First-principles data

When P-4m2 GaAlAs2 with 3.4×10²⁰ Te atoms/cm³ occupying 1.56% of the As positions (ordered-alloy model without spin-orbit coupling, periodic arrangement of neutral dopant atoms, undoped bulk r2SCAN cell dimensions) is calculated with LAK on r2SCAN geometries (remark: not checked against measurements), the shift of the valence band edge on doping (aligned at the host's cores) is -0.025 eV, the spectral weight kept by the valence band edge is 99 %, the share of the valence band edge on Te is 1.1 %, the shift of the conduction band edge on doping (aligned at the host's cores) is -0.029 eV, the spectral weight kept by the conduction band edge is 99 % and the share of the conduction band edge on Te is 1.1 %.
We ran r2SCAN on HSE06 geometries on an Ag_i center in monoclinic HfO2 (charge +2, spin 1/2, about Ci symmetry, nucleus: O with 3 Hf at 2.02 to 2.13 Å, 4.68 Å from the atom with the most spin, mean of 2 alike) and found that its quadrupole coupling eQVzz/h of ¹⁷O is -0.65 MHz and its net spin on the atom (in its Voronoi cell) is 0.008 electrons.
We ran PBEsol ΔSCF on HSE06 geometries on an O atom (bonded to 3 Al at 1.76 to 1.81 Å; 3.2 Å from the defect's centre; 0.3 Å into the amorphous Al2O3 from the interface) at interstitial H (charge +1; 1.5 Å into the amorphous SiO2 from the interface) in a stack of amorphous Al2O3 film on amorphous SiO2 (remark: atoms' shifts narrowly missed their lab check; one small model of the interface; includes a wider rearrangement of the stack) and found that its final-state (screening) part of the O 1s shift (relative to the same atom without the defect) is 0.03 eV.
We ran HSE06 on interstitial H near the interface of HfO2/SiO2 on Si(001) (0.5 Å on the a-SiO2 side of interface 4, the lower (001) face of Si, +1 state bonded to 1 O, -1 state bonded to 1 Si) (remark: one site in one model; shallow levels aren't counted; its depth differs with its charge) and found that its stable charge with the Fermi level at the VBM of Si is 1 e and its stable charge with the Fermi level at the CBM of Si is -1 e.
When SiBr3N(CH3)2 on (131)-oriented C54 TiSi2 with a mixed Si/Ti terminating layer (crystal axes chosen so that a < b < c) is calculated with optB88-vdW//rev-vdW-DF2 (remark: the same calculation in rev-vdW-DF2 missed its lab check; some starts fell apart, so it may be short-lived), the adsorption energy (negative if bound) is -1.49 eV and the formation energy (against CH4(g), NH3(g), SiH4(g), HBr(g) and H2(g)) is -2.56 eV.
When the reaction Mo((CH3)3CNH)((CH3)3CN)N* → Mo((CH3)3CN)N* + (CH3)3CNH* on Mo/N-terminated β-Mo2N(001) is calculated with harmonic transition-state theory on rev-vdW-DF2 (remark: this method missed its lab check on barriers), the log10 of the forward rate constant in s⁻¹ (200 °C) is 2.1, the log10 of the forward rate constant in s⁻¹ (300 °C) is 3.9 and the log10 of the forward rate constant in s⁻¹ (400 °C) is 5.3.
We ran LAK on r2SCAN geometries on an O atom (bonded to 1 In, 1 Ga and 1 Zn; 2.67 Å from the defect) at an O vacancy (charge +2; the missing O was bonded to 2 In and 2 Zn; nearest metals In at 2.0 Å, In at 2.2 Å, Zn at 2.6 Å, Zn at 2.9 Å and Zn at 3.1 Å) in amorphous indium gallium zinc oxide with an atomic ratio of In:Ga:Zn = 3:1:1 (remark: such values missed their lab check; a learned potential made the glass; includes a lasting rearrangement of the glass) and found that its quadrupole coupling C_Q of ¹⁷O is 5.50 MHz.
We ran rev-vdW-DF2//r2SCAN+rVV10 on a neutral Sb atom on N's site in GaN(0001) surface with hydrogen adatoms (75% H coverage of the top-layer atoms, lateral cell area 1.05 nm²) (remark: r2SCAN+rVV10 missed its lab check; includes a rearrangement of the surface) and found that its segregation energy from the sixth atomic layer to the fourth atomic layer (negative if favourable) is -0.55 eV.
When P-doped ZnO (P63mc, 1.39% of Zn sites substituted, 5.9×10²⁰ cm⁻³) (neutral dopant in a 3m configuration, repeated periodically, cell clamped at the dopant-free r2SCAN lattice, SO coupling ignored) is calculated with TASK on r2SCAN geometries (remark: not checked against measurements; the Fermi level is uncertain), the Fermi level above the conduction band edge is 1.417 eV.
When Al_Si near the SiO2/Al0.25Ga0.75N polar-face interfaces (5.7 Å from the N-face Al0.25Ga0.75N (000-1) interface (interface 2) into the amorphous SiO2, bonded to 4 O) is calculated with r²SCAN (remark: one site in one model; one charge is only metastable; includes a wider rearrangement of the stack; involves a charge at which the stack's own anions bond to each other; not converged with the cell's size; the same calculation in HSE06 missed its lab check), the transition level above valence band of Al0.25Ga0.75N (+2/0) is -0.20 eV.
When the aqueous conversion of [Fe(NO3)2(H2O)3] (pentagonal bipyramidal, quintet, ligand bound by 4 O) to [Fe(NO3)2(H2O)2] (octahedral, quintet, ligand bound by 4 O) (balanced by liquid water; ligand, in any protonation state: nitrate) is calculated with ωB97M-V/SMD//B3LYP-D4 with no outer waters (remark: not checked against measurements), the standard Gibbs energy change at 25 °C is 20.1 kJ/mol.
We ran TASK on r2SCAN geometries on Zn-site-doped ZnSe (F-43m) with 6.9×10²⁰ Al atoms per cm³ (3.12% of that sublattice) (neutral dopants in a periodic supercell, undoped r2SCAN lattice parameters, without SOC) (remark: not checked against measurements) and found that its shift of the valence band edge on doping (aligned at the host's cores) is -0.074 eV, its spectral weight kept by the valence band edge is 97 %, its share of the valence band edge on Al is 0.1 %, its shift of the conduction band edge on doping (aligned at the host's cores) is -0.087 eV, its spectral weight kept by the conduction band edge is 100 % and its share of the conduction band edge on Al is 1.6 %.
We ran HSE06 on Se on O's site in β-Ga2O3 (C2/m) (charge +3, spin 1/2, on the O site with 3 Ga at a mean 1.91 Å, about C1 symmetry, nucleus: Se with 1 O at 1.78 Å and 3 Ga at 2.51 to 2.89 Å, part of the defect and with the most spin) (remark: this charge is never the stable one; the isotropic part lacks core polarization; in a test radical the isotropic part was over 25% off the all-electron value) and found that its isotropic ⁷⁷Se hyperfine coupling a is 48.4 MHz and its axial ⁷⁷Se hyperfine coupling b (A∥ = a + 2b) is 361 MHz.
We ran PBE0-D3(BJ)/SMD//B3LYP-D4 on HOAc-aided hydrolytic cleavage of Si-O in Si(OSiH3)2F-OSiH3 in water, Si(OSiH3)2F-OSiH3 being a cluster model of SiO2 (3 additional explicit water molecules, 1 M etchant, associative pathway, not the lowest path found) (remark: this method missed its lab check) and found that its Gibbs energy barrier at 25 °C (largest rise from the reactants or any minimum reached first) is 61.2 kJ/mol.
We ran r²SCAN on an In atom (bonded to 5 O at 2.06 to 2.31 Å) (the lower in coupling of 2 such) in amorphous indium gallium zinc oxide with an atomic ratio of In:Ga:Zn = 4:1:1 (melt-quench model no. 5, without defects) (remark: such values missed their lab check, which had only other elements; a learned potential made the glass) and found that its quadrupole coupling C_Q of ¹¹⁵In is -227 MHz and its field-gradient asymmetry η is 0.57.
When an ordered monolayer of the phosphonic acid C12H27O3P (R-PO(OH)2 → RPO3H* + ½ H2, R = dodecyl) on bare (0001)-oriented ruthenium surface is calculated with rev-vdW-DF2 (remark: this kind of calculation missed its lab check), the packing density with the lowest energy per molecule (out of 3.17, 3.97 and 4.54) is 4.54 molecules/nm².
When vacancy-mediated migration of Sc in TiN (Fm-3m) (substitutional on the Ti site, paired with V_Ti) is calculated with r²SCAN (remark: this method missed its lab check), the activation energy of diffusion at a fixed vacancy concentration is 3.91 eV.
When the elementary step HCOOH(ad) → CHOH(ad) + O(ad) on acac-modified Mo(110) (ligand density 2.3 nm⁻²) (1.75 nm² cell, acac: acetylacetonate) is calculated with harmonic transition-state theory on RPBE//rev-vdW-DF2 (remark: the layer has a lower arrangement that the search missed; the reactant is unbound in this method, so this means little), the log10 of the forward rate constant in s⁻¹ (200 °C) is 13.0, the log10 of the forward rate constant in s⁻¹ (300 °C) is 13.1 and the log10 of the forward rate constant in s⁻¹ (400 °C) is 13.1.
When gaseous NbCl4(NCO) (name: tetrachloro(isocyanato)niobium) is calculated with binary-encounter-Bethe (BEB) theory on G0W0 levels//ωB97X-D3(BJ) (remark: not checked against measurements), the total electron-impact ionization cross section at 100 eV is 21.6 Å², the total electron-impact ionization cross section at 200 eV is 17.1 Å², the total electron-impact ionization cross section at 500 eV is 10.1 Å² and the total electron-impact ionization cross section at 1000 eV is 6.09 Å².
When [Au(C2H3N3)2(H2O)2]3+ in water (square planar, singlet, ligand bound by 2 ring N, protonated at ring N ×2; ligand, in any protonation state: 1,2,4-triazole) is calculated with ωB97M-V/SMD//B3LYP-D4 with 12 explicit outer waters, the total intrinsic atomic orbital charge on the outer waters is 0.65 e.
When the reaction O-Co(acac)2* + H2O → O-Co(OH)(acac)* + Hacac (co-reactant's ligand exchange; following O-H* + Co(acac)3 → O-Co(acac)2* + Hacac; the grafted Co is bonded to one O and one OH of the surface) on SiO2(101) surface (α-cristobalite) bearing 4.9 OH/nm² as single silanols (surface cell area 1.63 nm²) is calculated with r2SCAN+rVV10, the Bader charge of the reacting Co atom at the transition state is 1.56 e.
When a surface N atom (bonded to 3 Al, and to C of the adsorbate; 0.2 Å above the adsorbate-free surface's top heavy atom) beside intact adsorbed hexafluoroacetylacetone (enol) on clean AlN(10-10) (adsorbate coverage of 1.08 per nm²) is calculated with r2SCAN on r2SCAN+rVV10 geometries (remark: at best metastable, as a reacted form is lower), the Bader charge of N (ground state) is -1.85 e and the Bader charge of N (with the core hole, counting its charge) is -1.48 e.
When the aqueous [Ir(C2H3N3)(OH)(H2O)4]²⁺ ion (octahedral, singlet, ligand bound by 1 ring N, protonated at ring N; ligand, in any protonation state: 1,2,4-triazole) is calculated with ωB97M-V/SMD//B3LYP-D4 with no outer waters, the HOMO energy is -9.259 eV, the LUMO energy (may be a diffuse state) is 0.404 eV, the continuum solvation energy is -859.3 kJ/mol and the dipole moment (about the center of mass) is 5.30 D.
When an interstitial O2 molecule in a-InGaZnO of composition In:Ga:Zn = 1:1:2 (void-adjacent site average) is calculated with HSE06 (relaxed in HSE06) + transition-state theory with r2SCAN prefactors (remark: a learned potential made the glass; not checked against measurements; it may sooner change its charge at most sites; a lower hop is often missed; one hop doesn't show how mobile it is), the log10 of the lowest-barrier hop's rate per second (charge 0, O2 moves to another place, at 100 °C) is -12.0, the log10 of the lowest-barrier hop's rate per second (charge 0, O2 moves to another place, at 250 °C) is -5.1 and the log10 of the lowest-barrier hop's rate per second (charge 0, O2 moves to another place, at 400 °C) is -1.2.